[transition-state theory on ωB97M-V//r²SCAN+rVV10] a-SiO2 (4.1 OH/nm²), reaction O-H* + acetone → O-(acetone·H)*, 1.45 nm² cell, gas at 10 Pa (remark: r2SCAN+rVV10 missed its lab check on sticking probabilities; one patch of a glass that a learned potential made; the product can fall back, so it assumes a further step that takes 1 s; the slab has a lower form): log10 of the net rate per site in s⁻¹ at 150 °C, for this reaction in the absence of competing ones = -8.8, log10 of the net rate per site in s⁻¹ at 250 °C, for this reaction in the absence of competing ones = -9.9, log10 of the net rate per site in s⁻¹ at 350 °C, for this reaction in the absence of competing ones = -10.6, log10 of the net rate per site in s⁻¹ at 450 °C, for this reaction in the absence of competing ones = -11.2
[transition-state theory on optB88-vdW//r²SCAN+rVV10] amorphous Si3N4 film surface with NH2 and NH site densities of 4.3 and 4.3 nm⁻², respectively, reaction [CHO2]* + Ru(tmm)(CO)3 → [CHO2]Ru(tmm)(CO)2* + CO (Ru(tmm)(CO)3 = tricarbonyl(trimethylenemethane)ruthenium) at a full inhibitor layer of HCOOH (bound by HCOOH + NH2* → CHO2* + NH3; 4.3 per nm²), 1.16 nm² cell, gas at 10 Pa (remark: not checked against measurements; an unconfirmed saddle; its edge-sharing tetrahedra may be unusually reactive; one patch of a glass that a learned potential made; the slab has a lower form; with estimated vibrations): log10 of the net rate per site in s⁻¹ at 150 °C, for this reaction in the absence of competing ones = -13.1, log10 of the net rate per site in s⁻¹ at 250 °C, for this reaction in the absence of competing ones = -10.6, log10 of the net rate per site in s⁻¹ at 350 °C, for this reaction in the absence of competing ones = -8.9
[transition-state theory on r²SCAN+rVV10] amorphous Al2O3 with 7.2 OH per nm², reaction C3H7O* + H2 → iPrOH + H* at a full inhibitor layer of isopropanol (bound by iPrOH + OH* → C3H7O* + H2O; 3.6 per nm²), 1.11 nm² cell, gas at 10 Pa (remark: this method missed its lab check on layers' densities and losses; one patch of a glass that a learned potential made; the slab has a lower form): log10 of the net rate per site in s⁻¹ at 150 °C, for this reaction in the absence of competing ones = -21.4, log10 of the net rate per site in s⁻¹ at 250 °C, for this reaction in the absence of competing ones = -15.8, log10 of the net rate per site in s⁻¹ at 350 °C, for this reaction in the absence of competing ones = -12.1, log10 of the net rate per site in s⁻¹ at 450 °C, for this reaction in the absence of competing ones = -9.4
[transition-state theory on r²SCAN+rVV10] pristine Cu(111), reaction [C6H5S]* + Hf(NMe2)4 → NMe2* + [C6H5S]Hf(NMe2)3 (Hf(NMe2)4 = tetrakis(dimethylamido)hafnium) at a full inhibitor layer of benzenethiol (bound by PhSH → C6H5S* + ½ H2; 5.4 per nm²), less one molecule per cell,, 1.48 nm² cell, gas at 10 Pa (remark: not checked against measurements; a higher saddle may lie on the way; an inhibitor lifts off the surface, over an unknown barrier; from a constrained structure, not a true saddle; with estimated vibrations): log10 of the net rate per site in s⁻¹ at 150 °C, for this reaction in the absence of competing ones = -27.4, log10 of the net rate per site in s⁻¹ at 250 °C, for this reaction in the absence of competing ones = -23.2, log10 of the net rate per site in s⁻¹ at 350 °C, for this reaction in the absence of competing ones = -20.3
[transition-state theory on optB88-vdW//r²SCAN+rVV10] AlN(0001), with NH2 on three in four of the top Al atoms and NH3 on the rest, reaction MoCl5 → MoCl4(NH)* + Cl* (in which its Mo-Cl bond parts, with what it took from the surface in brackets), 1.00 nm² cell, gas at 10 Pa (remark: r2SCAN+rVV10 missed its lab check on sticking probabilities; includes a surface proton's move; other bonds change too; the polar slab has an unscreened field; with estimated vibrations): log10 of the net rate per site in s⁻¹ at 150 °C, for this reaction in the absence of competing ones = -4.5, log10 of the net rate per site in s⁻¹ at 250 °C, for this reaction in the absence of competing ones = -4.0, log10 of the net rate per site in s⁻¹ at 350 °C, for this reaction in the absence of competing ones = -3.7, log10 of the net rate per site in s⁻¹ at 450 °C, for this reaction in the absence of competing ones = -3.4
[transition-state theory on optB88-vdW//r²SCAN+rVV10] bare TiN(100), reaction Mo(C6H6)2 → C12H11Mo* + H* (by C-H scission, on the surface's metal atoms) at a full inhibitor layer of butanethiol (bound by BuSH → C4H9S* + ½ H2; 5.6 per nm²), 1.78 nm² cell, gas at 10 Pa (remark: not checked against measurements; a structure isn't fully relaxed; from a constrained structure, not a true saddle; its electronic state is in doubt; the final products' energy is unknown; the inhibitors move aside, over an unknown barrier; the reference layer relaxed to a lower form; with estimated vibrations): log10 of the net rate per site in s⁻¹ at 150 °C, for this reaction in the absence of competing ones = -78.4, log10 of the net rate per site in s⁻¹ at 250 °C, for this reaction in the absence of competing ones = -63.4, log10 of the net rate per site in s⁻¹ at 350 °C, for this reaction in the absence of competing ones = -53.2
[transition-state theory on HSE06-D3(BJ)//r²SCAN+rVV10] Si(100)-(2×1), with one H on each dimer atom, reaction Si-H* + MoO2Cl2 → Si-MoO2Cl* + HCl at a full inhibitor layer of butylphosphonic acid (bound by BuPO3H2 + H* → PC4H10O3* + H2; 5.1 per nm²), less one molecule per cell,, 1.18 nm² cell, gas at 10 Pa (remark: not checked against measurements; a higher saddle may lie on the way; from a constrained structure, not a true saddle; the separated products may be too high; the true top may be higher; with estimated vibrations): log10 of the net rate per site in s⁻¹ at 250 °C, for this reaction in the absence of competing ones = -19.0, log10 of the net rate per site in s⁻¹ at 400 °C, for this reaction in the absence of competing ones = -14.7, log10 of the net rate per site in s⁻¹ at 550 °C, for this reaction in the absence of competing ones = -11.9
[transition-state theory on rev-vdW-DF2//r²SCAN+rVV10] pristine W(110), reaction acetone → C3H5O* + H* (by C-H scission), 1.13 nm² cell, gas at 10 Pa (remark: this method missed its lab check on sticking probabilities; the adsorbed molecule has a nearly broken bond): log10 of the net rate per site in s⁻¹ at 150 °C, for this reaction in the absence of competing ones = 4.5, log10 of the net rate per site in s⁻¹ at 250 °C, for this reaction in the absence of competing ones = 4.5, log10 of the net rate per site in s⁻¹ at 350 °C, for this reaction in the absence of competing ones = 4.4, log10 of the net rate per site in s⁻¹ at 450 °C, for this reaction in the absence of competing ones = 4.4
[transition-state theory on optB88-vdW//r²SCAN+rVV10] amorphous InGaZnO4 with 6.9 OH per nm², reaction O-H* + Ru(tmm)(CO)3 → O-Ru(CO)3(tmm·H)* (Ru(tmm)(CO)3 = tricarbonyl(trimethylenemethane)ruthenium) at a full inhibitor layer of butanethiol (bound by BuSH + OH* → C4H9S* + H2O; 5.2 per nm²), less one molecule per cell,, 1.16 nm² cell, gas at 10 Pa (remark: not checked against measurements; a higher saddle may lie on the way; from a constrained structure, not a true saddle; one patch of a glass that a learned potential made; the product can fall back, so it assumes a further step that takes 1 s; the slab has a lower form; with estimated vibrations): log10 of the net rate per site in s⁻¹ at 150 °C, for this reaction in the absence of competing ones = -36.1, log10 of the net rate per site in s⁻¹ at 250 °C, for this reaction in the absence of competing ones = -31.8, log10 of the net rate per site in s⁻¹ at 350 °C, for this reaction in the absence of competing ones = -28.9
[transition-state theory on r²SCAN+rVV10] a-HfO2 (6.7 OH/nm²), reaction O-H* + MoOF4 → O-MoOF3* + HF, 1.19 nm² cell, gas at 10 Pa (remark: this method missed its lab check on sticking probabilities; includes a rearrangement of the surface; one patch of a glass that a learned potential made; the adsorbed molecule has a nearly broken bond; the products lie above the transition state; the saddle covers only part of the step): log10 of the net rate per site in s⁻¹ at 150 °C, for this reaction in the absence of competing ones = -2.0, log10 of the net rate per site in s⁻¹ at 250 °C, for this reaction in the absence of competing ones = 1.7, log10 of the net rate per site in s⁻¹ at 350 °C, for this reaction in the absence of competing ones = 3.9, log10 of the net rate per site in s⁻¹ at 450 °C, for this reaction in the absence of competing ones = 4.1
[transition-state theory on rev-vdW-DF2//r²SCAN+rVV10] a-TiO2 (4.1 OH/nm²), reaction O-H* + TiCl4 → O-TiCl3* + HCl, 1.46 nm² cell, gas at 10 Pa (remark: this method missed its lab check on sticking probabilities; a higher saddle may lie on the way; one patch of a glass that a learned potential made; the adsorbed molecule has a nearly broken bond): log10 of the net rate per site in s⁻¹ at 150 °C, for this reaction in the absence of competing ones = 4.3, log10 of the net rate per site in s⁻¹ at 250 °C, for this reaction in the absence of competing ones = 4.2, log10 of the net rate per site in s⁻¹ at 350 °C, for this reaction in the absence of competing ones = 4.2, log10 of the net rate per site in s⁻¹ at 450 °C, for this reaction in the absence of competing ones = 4.1
[transition-state theory on rev-vdW-DF2//r²SCAN+rVV10] pristine Ru(0001), reaction MoO2Cl2 → MoOCl2* + O* at a full inhibitor layer of butylphosphonic acid (bound by BuPO3H2 → PC4H10O3* + ½ H2; 5.7 per nm²), 1.57 nm² cell, gas at 10 Pa (remark: not checked against measurements; an inhibitor lifts off the surface, over an unknown barrier; from a constrained structure, not a true saddle; includes a rearrangement of the surface; other bonds change too; the adsorbed precursor is ionized, so this holds only at about one per cell; the inhibitors move aside, over an unknown barrier; the product can fall back, so it assumes a further step that takes 1 s; the reference layer relaxed to a lower form; the top may be a constrained point on the way into the layer; with estimated vibrations): log10 of the net rate per site in s⁻¹ at 250 °C, for this reaction in the absence of competing ones = -13.5, log10 of the net rate per site in s⁻¹ at 400 °C, for this reaction in the absence of competing ones = -11.9, log10 of the net rate per site in s⁻¹ at 550 °C, for this reaction in the absence of competing ones = -12.1
[transition-state theory on rev-vdW-DF2//r²SCAN+rVV10] a-Ta2O5 (4.7 OH/nm²), reaction O-[C3H9Si]* + MoCl5 → O-MoCl4* + [C3H9Si]Cl at a full inhibitor layer of (dimethylamino)trimethylsilane (bound by SiMe3(NMe2) + H* → SiC3H9* + C2H7N; 3.9 per nm²), 1.27 nm² cell, gas at 10 Pa (remark: not checked against measurements; a higher saddle may lie on the way; an unconfirmed saddle; one patch of a glass that a learned potential made; other bonds change too; the slab has a lower form; with estimated vibrations): log10 of the net rate per site in s⁻¹ at 250 °C, for this reaction in the absence of competing ones = -25.1, log10 of the net rate per site in s⁻¹ at 400 °C, for this reaction in the absence of competing ones = -19.5, log10 of the net rate per site in s⁻¹ at 550 °C, for this reaction in the absence of competing ones = -15.9
[transition-state theory on HSE06-D3(BJ)//r²SCAN+rVV10] hydroxylated m-ZrO2(-111), bridging OH coverage 4.5 nm⁻², reaction O-H* + MoOF4 → O-MoOF3* + HF, 1.33 nm² cell, gas at 10 Pa (remark: r2SCAN+rVV10 missed its lab check on sticking probabilities; a lower path may exist; includes a rearrangement of the surface; other bonds change too): log10 of the net rate per site in s⁻¹ at 150 °C, for this reaction in the absence of competing ones = 3.9, log10 of the net rate per site in s⁻¹ at 250 °C, for this reaction in the absence of competing ones = 4.2, log10 of the net rate per site in s⁻¹ at 350 °C, for this reaction in the absence of competing ones = 4.2, log10 of the net rate per site in s⁻¹ at 450 °C, for this reaction in the absence of competing ones = 4.2
[transition-state theory on HSE06-D3(BJ)//r²SCAN+rVV10] OH-covered wurtzite CoO(0001) (5.7 bridging OH/nm²) as a model for the native oxide on Co, reaction O-H* + HfCl4 → O-HfCl3* + HCl at a full inhibitor layer of acetic acid (bound by AcOH + OH* → C2H3O2* + H2O; 5.7 per nm²), less one molecule per cell,, 1.40 nm² cell, gas at 10 Pa (remark: not checked against measurements; from a constrained structure, not a true saddle; the products lie above the transition state; with estimated vibrations): log10 of the net rate per site in s⁻¹ at 150 °C, for this reaction in the absence of competing ones = -1.7, log10 of the net rate per site in s⁻¹ at 250 °C, for this reaction in the absence of competing ones = 1.7, log10 of the net rate per site in s⁻¹ at 350 °C, for this reaction in the absence of competing ones = 3.7
[transition-state theory on r²SCAN+rVV10] bare Mo(110), reaction MoO2Cl2 → MoO2Cl* + Cl* at a full inhibitor layer of CF3COOH (bound by CF3COOH → C2OF3* + O* + ½ H2; 3.9 per nm²), less one molecule per cell,, 1.54 nm² cell, gas at 10 Pa (remark: not checked against measurements; no saddle was found; the product can fall back, so it assumes a further step that takes 1 s; the products lie above the transition state; with estimated vibrations): log10 of the net rate per site in s⁻¹ at 250 °C, for this reaction in the absence of competing ones = -2.7, log10 of the net rate per site in s⁻¹ at 400 °C, for this reaction in the absence of competing ones = -2.1, log10 of the net rate per site in s⁻¹ at 550 °C, for this reaction in the absence of competing ones = -2.5